Calculated properties

formula & space group & system & theory & remark & result \\
\hline
ordered PtSe$_{1.5}$Te$_{0.5}$ & - & sheet & DFT (r2SCAN) & doubtful & electron affinity 5.14 eV \\
TiTaC2 & R-3m & (10-10) surface, 3.6 Å film & DFT-PBEsol & - & work function 3.73 eV \\